Ag6AuPtSc4 [#107]
functional: vdW-DF3-opt1
DOS within ~0.4 eV of E_F: 0.423 states/eV per atom

FeIr2Zn [#166], spins tetrahedral
functional: GGA-PBEsol
remark: doubtful
DOS within ~0.4 eV of E_F: 0.924 states/eV per atom
relative energy ΔE (FM start = 0): 73.29 meV per Fe atom

NbSe12Y6 [#148], -3% biaxial strain in the (0001) plane
functional: r²SCAN
DOS within ~0.4 eV of E_F: 0.420 states/eV per atom
elastic strain energy: 15.99 meV per atom
average in-plane stress (σ_xx + σ_yy)/2 (tensile > 0): -3.194 GPa

Al5Co6Nb [#65]
functional: HSE
DOS within ~0.4 eV of E_F: 0.356 states/eV per atom
spin polarisation near the Fermi level: -9.89 %
maximum local spin moment: 1.068 μ_B

NbTe [P63/mmc]
functional: LDA
DOS within ~0.4 eV of E_F: 0.723 states/eV per atom

InN2Zr [#166]
functional: LDA
DOS within ~0.4 eV of E_F: 0.362 states/eV per atom

CoFePt4 [#11]
functional: HSE
DOS within ~0.4 eV of E_F: 0.423 states/eV per atom
spin polarisation near the Fermi level: -29.59 %
maximum local spin moment: 3.675 μ_B

ordered Ta0.5Nb0.5O2 [#31], at 5 GPa
functional: GGA-PBEsol
DOS within ~0.4 eV of E_F: 0.416 states/eV per atom

AgB2Ba2S6 [#12]
functional: vdW-DF2
DOS within ~0.4 eV of E_F: 0.164 states/eV per atom

ordered Hf2Fe2CuRhAl0.5In1.5 [#42], +1% biaxial strain in the (001) plane
functional: vdW-DF2
DOS within ~0.4 eV of E_F: 0.587 states/eV per atom
spin polarisation near the Fermi level: 9.42 %

CrS4Zn2 [#40]
functional: r2SCAN+rVV10
DOS within ~0.4 eV of E_F: 0.339 states/eV per atom
spin polarisation near the Fermi level: 84.54 %
maximum local spin moment: 2.424 μ_B

Pb3Si13 [#160]
functional: r2SCAN+rVV10
DOS within ~0.4 eV of E_F: 0.129 states/eV per atom

Fe3O9ScSr2 [#164], on the lattice of Sr2LaFe3O9
functional: GGA-PBEsol
DOS within ~0.4 eV of E_F: 0.359 states/eV per atom
spin polarisation near the Fermi level: -54.63 %
maximum local spin moment: 2.753 μ_B

Sn2PN3 [P21]
functional: revTPSS
DOS within ~0.4 eV of E_F: 0.125 states/eV per atom

TaW3SSe7 [P3m1], -0.5% uniaxial strain along [11-20]
functional: vdW-DF-cx
DOS within ~0.4 eV of E_F: 0.200 states/eV per atom

P3Sc7 [#186]
functional: r2SCAN+SOC
DOS within ~0.4 eV of E_F: 0.855 states/eV per atom

Ag4MnPd3 [#71], spins alternating (001) planes
functional: r²SCAN
DOS within ~0.4 eV of E_F: 0.296 states/eV per atom
maximum local spin moment: 4.234 μ_B
energy difference ΔE with respect to the ferromagnetically initialised state: -7.86 meV per Mn atom

ordered Ta2Se0.25S0.75 [#107], at 12 GPa
functional: rev-vdW-DF2
DOS within ~0.4 eV of E_F: 0.489 states/eV per atom

N4TiVZr [#36]
functional: HISS
DOS within ~0.4 eV of E_F: 0.080 states/eV per atom

PtSn2V2S10 [P-3m1]
functional: GGA-PBEsol
remark: doubtful: the average over energy may be far from the value at the Fermi level itself, and can even change the other way
DOS within ~0.4 eV of E_F: 0.366 states/eV per atom

B8CrW [#31]
functional: GGA-PBEsol
DOS within ~0.4 eV of E_F: 0.120 states/eV per atom

Ca2CoNi3 [#12]
functional: HSE12
DOS within ~0.4 eV of E_F: 0.232 states/eV per atom
spin polarisation near the Fermi level: -1.53 %
maximum local spin moment: 1.875 μ_B

AgCr3S8 [#12]
functional: r²SCAN
DOS within ~0.4 eV of E_F: 0.297 states/eV per atom
spin polarisation near the Fermi level: 54.89 %
maximum local spin moment: 2.855 μ_B

Ca3Mn2N4 [#12], no spin
functional: r²SCAN
DOS within ~0.4 eV of E_F: 0.492 states/eV per atom